ωB97M-V//r2SCAN+rVV10 run on amorphous SiO2 with 4.1 OH per nm², reaction O-H* + MoCp2H2 → O-MoH(C5H5)2* + H2 (MoCp2H2 = bis(cyclopentadienyl)dihydridomolybdenum) at a full inhibitor layer of bis(dimethylamino)dimethylsilane (bound by SiMe2(NMe2)2 + H* → SiC4H12N* + C2H7N; 2.1 per nm²), less one molecule per cell,, 1.45 nm² cell (remark: not checked against measurements; a spectator ligand has slipped on or left its metal; includes a rearrangement of the surface; one patch of a glass that a learned potential made; the reference layer relaxed to a lower form; the slab has a lower form) finished: transition-state energy (relative to the separated reactants) = 1.91 eV, activation barrier (from the adsorbed state) = 2.79 eV, shift of the transition-state energy by the inhibitor (inhibited less uninhibited surface, each at its best site) = 1.71 eV